[r2SCAN] tetragonal CuAl2 in I4/mcm, C16 structure, in shear on (110) along [1-11], other stresses relaxed: interatomic distance of the Al-Al neighbours stretched most by the load at 0% strain in shear = 3.069 angstrom, interatomic distance of the Al-Al neighbours stretched most by the load at 1.4% strain in shear = 3.096 angstrom, interatomic distance of the Al-Al neighbours stretched most by the load at 3.5% strain in shear = 3.137 angstrom, interatomic distance of the Al-Al neighbours stretched most by the load at 7% strain in shear = 3.212 angstrom, interatomic distance of the Al-Al neighbours stretched most by the load at 10.5% strain in shear = 3.293 angstrom, interatomic distance of the Al-Al neighbours stretched most by the load at 14% strain in shear = 3.366 angstrom
[r2SCAN] Al3Sc in Pm-3m, L12 structure, in hydrostatic tension: length of the most stretched Al–Al bond at 0% mean linear strain = 2.887 angstrom, length of the most stretched Al–Al bond at 0.8% mean linear strain = 2.910 angstrom, length of the most stretched Al–Al bond at 2% mean linear strain = 2.945 angstrom, length of the most stretched Al–Al bond at 4% mean linear strain = 3.002 angstrom, length of the most stretched Al–Al bond at 6% mean linear strain = 3.060 angstrom, length of the most stretched Al–Al bond at 8% mean linear strain = 3.118 angstrom
[r2SCAN] tetragonal NbAl3 in I4/mmm, D022 structure, in uniaxial strain normal to (100), lateral lattice held (remark: past the first instability in r2SCAN): separation of the neighboring aluminum atoms pulled apart most under tensile loading to 18% strain = 2.965 angstrom, separation of the neighboring aluminum atoms pulled apart most under tensile loading to 21% strain = 3.009 angstrom, separation of the neighboring aluminum atoms pulled apart most under tensile loading to 24% strain = 3.054 angstrom, separation of the neighboring aluminum atoms pulled apart most under tensile loading to 27% strain = 3.099 angstrom, separation of the neighboring aluminum atoms pulled apart most under tensile loading to 30% strain = 3.144 angstrom